Compound, Space group, Case, Theory, Result
Ti2Co7, Fmmm, "(001) surface, 11.6 Å film", PBEsol, computed electronic band gap 0.00 eV
AuLaO, "R-3m, no. 166", "(11-20) surface plane, 6.1 Å film", vdW-DF2, CBM depth below vacuum 2.81 eV
K₂NbO₆Sn, "Fm-3m, no. 225", "neutral missing Sn atom, 40-atom cell, from the pure elements", PBEsol, ΔEf 8.78 eV
CaP, "P-62m, no. 189", -, r²SCAN+D4, onset of the high-absorption region (α ≥ 10/μm) 2.084 eV; power reflection coefficient at 589 nm 32.86 %; refractive index n (λ = 589 nm) 3.602; k at 589 nm 0.530; refractive index n (λ = 193 nm) 1.356; k at 193 nm 1.846